Computed values

With DFT-r2SCAN, we obtain for orthorhombic Pd₃Mg₂Sc₃ (Immm, no. 71) a width of the hyperbolic region of 0.00 eV and a mean ε2 over 800–2500 nm (interband only, no Drude term) of 34.
Calculations on La4Mg5Co2 (P2/m) with DFT-r2SCAN yield a stiffness coefficient c11 of 56.2 GPa, a stiffness coefficient c12 of 26.0 GPa, a stiffness coefficient c13 of 24.3 GPa, a stiffness coefficient c22 of 55.0 GPa, a stiffness coefficient c23 of 30.6 GPa and a stiffness coefficient c33 of 60.3 GPa.
With DFT-r2SCAN, we obtain for orthorhombic Nb₄Ge₂C (Pbam, no. 55) a C 2p orbital occupancy per atom of 3.1 and a normalized first moment of the occupied C 2p projected density of states about EF of -4.38 eV.
With DFT-r2SCAN, we obtain for half-Heusler YPdSb (F-43m) a stiffness coefficient c11 of 154 GPa, a stiffness coefficient c12 of 66.4 GPa and a stiffness coefficient c44 of 50.3 GPa.
With DFT-r2SCAN, we obtain for orthorhombic SnCo₂Y₂ (Cmmm, no. 65) a shear modulus μ of 41.5 GPa, a modulus of elasticity of 106 GPa, a Poisson's coefficient ν of 0.28, a calculated density of 6.58 g cm⁻³, a K of 81.1 GPa and a universal anisotropy factor AU of 0.37.
Calculations on orthorhombic GaZn₂ (Cmcm, no. 63) with DFT-r2SCAN yield an unscreened Drude plasma energy of 10.05 eV, a minimum Drude plasma frequency over polarization directions of 7.79 eV, a first (lowest) plasmon energy of 12.92 eV, a localized surface plasmon resonance quality factor −ε1/ε2 at 633 nm of 0.79, a solar absorptance αs (opaque) of 14 % and a luminous transmittance of a 10 nm thick film of 8 %.
Calculations on monoclinic VTl₂NaCl₆ (C2/m, no. 12) with DFT-HSE06 yield a calculated smallest direct band-gap energy Eg,dir of 3.00 eV and a calculated band gap with SOC of 2.86 eV.
With DFT-r2SCAN, we obtain for rhombohedral ZnAg₆F₈ (R3̄, no. 148) a slope of Eg versus pressure of -14.5 meV/GPa, a calculated slope of Eg versus the natural logarithm of volume of 1.12 eV, a calculated volume deformation potential of the minimum direct band gap of 1.06 eV and a K of 77.3 GPa.
Calculations on monoclinic RbCmP₄O₁₂ (C2/c, no. 15) with DFT-r2SCAN yield an avg. Bader vol. (Rb) of 26.8 Å³, an average Bader volume of Cm of 16.6 Å³, an avg. Bader vol. (P) of 2.9 Å³ and an avg. Bader vol. (O) of 16.2 Å³.
Calculations on hexagonal HgPdLa (P6̄2m, no. 189) with DFT-r2SCAN yield a free-carrier plasma frequency of 3.42 eV, a root mean square (RMS) electron velocity on the Fermi surface of 3.94 ×10⁵ m/s, a ρ·λ of 17.7 ×10⁻¹⁶ Ω m², a smallest principal plasma frequency of 2.94 eV, a max. plasma freq. of 4.23 eV and a ρλ product along the best axis of 11.8 ×10⁻¹⁶ Ω m².
Calculations on NaCd4P3 (R-3m) with DFT-r2SCAN yield a me* of 0.08 mₑ.
Calculations on cubic ZnPbCs₂Cl₆ (Fm3̄m, no. 225) with r2SCAN+rVV10 yield a principal EFG component Vzz at the Cs site of 0.00 ×10²¹ V/m², a principal EFG component Vzz at the Pb site of 0.00 ×10²¹ V/m², a principal EFG component Vzz at the Zn site of 0.00 ×10²¹ V/m², a principal EFG component Vzz at the Cl site of 11.0 ×10²¹ V/m², a quadrupole asymmetry parameter for chlorine of 0.00 and an absolute value of eQV_zz/h at the chlorine nucleus of 21.8 MHz.
Calculations on monoclinic Sn₂Ba₅ (C2/c, no. 15) with DFT-r2SCAN yield a principal EFG component Vzz at the Sn site of 5.79 ×10²¹ V/m² and a quadrupole asymmetry parameter for tin of 0.37.
With DFT-r2SCAN, we obtain for monoclinic Ag₂Pt₅Pd₄ (C2/m, no. 12) a real part of the dielectric constant at a wavelength of 633 nm of -16 and an imaginary permittivity ε″ at 633 nm of 20.
With r2SCAN+rVV10, we obtain for Tl3U3PuTe8 (R-3m) a shortest U–Te bond length of 3.11 Å, a shortest Pu–Te bond length of 3.16 Å and a shortest Tl–Te bond length of 3.42 Å.
With r2SCAN+rVV10, we obtain for tetragonal Na₃Cl (P4/mmm, no. 123) a shortest Na–Cl bond length of 2.97 Å and a nearest-neighbour spacing d(Na–Na) of 3.33 Å.
Calculations on tetragonal In₃Hf (I4/mmm, no. 139) with DFT-r2SCAN yield an interband ε2 at 0.5 eV of 17, an interband ε2 at 0.75 eV of 15, an interband ε2 at 1 eV of 13, an interband ε2 at 1.25 eV of 18, an interband ε2 at 1.5 eV of 24 and an interband ε2 at 2 eV of 43.
With r2SCAN+rVV10, we obtain for tetragonal Pt₄CaBa₂Sb₃ (P4̄m2, no. 115) a mean ε2 over 800–2500 nm (interband only, no Drude term) of 22.
With DFT-r2SCAN, we obtain for Ca2Au2ZnIn3 (Cm) a shear modulus μ of 33.1 GPa, a modulus of elasticity of 85.1 GPa, a Poisson's coefficient ν of 0.29, a calculated density of 8.13 g cm⁻³, a K of 66.2 GPa and a universal anisotropy factor AU of 0.44.
Calculations on rhombohedral Zn₇Cu₂Zr₃ (R3̄m, no. 166) with DFT-r2SCAN yield a V/N of 15.5 A^3/atom.
Calculations on Y2ScNi2 (C2/m) with DFT-r2SCAN yield a nearest-neighbour spacing d(Ni–Ni) of 2.57 Å, a shortest Sc–Ni bond length of 2.60 Å and a shortest Y–Ni bond length of 2.77 Å.
Calculations on tetragonal Sc₄Ge₂O (I4/mmm, no. 139) with DFT-r2SCAN yield a (ρλ)_max (worst transport axis) of 30.2 ×10⁻¹⁶ Ω m² and a transport spin polarization Pt of 32 %.
Calculations on monoclinic SrBaSb₂As₂ (Pm, no. 6) with DFT-HSE06 yield a calculated band gap with SOC of 0.00 eV.
With DFT-r2SCAN, we obtain for tetragonal GaNb₄Sb₂ (I4/mcm, no. 140) a Fermi-level density of states of 0.33 per eV per atom.